crystal, system, functional, remark, nuclear quadrupole coupling constant C_Q of ¹⁷O [MHz]
InGaZnO4 in the amorphous phase, "O atom (bonded to 2 In and 1 Zn; 3.18 Å from the defect) at an O vacancy holding one H (charge -1; as H on metal; the missing O was bonded to 1 In, 1 Ga and 1 Zn; nearest metals In at 1.8 Å, Zn at 1.9 Å, Ga at 2.1 Å, In at 2.7 Å and In at 3.5 Å)", LAK on r2SCAN geometries, "such values missed their lab check; a learned potential made the glass; it may ionize in a larger cell; metals trap two of the electrons, and in HSE06 such forms are almost never as stable as charge +1", 3.72